HSE06@PBE run on lithium thiogallate [#4], +1.2% uniaxial strain along [100] finished: calculated band gap = 3.47 eV; vs experiment: unstrained LiGaS2 (Pna21): band gap = 4.15 eV
PBE run on MgHfSi2O7 [C2], -1.2% biaxial strain in the (010) plane finished: maximum distance from Hf to its first-shell neighbors = 2.141 angstrom, strain along the (010) plane normal = 1.098 %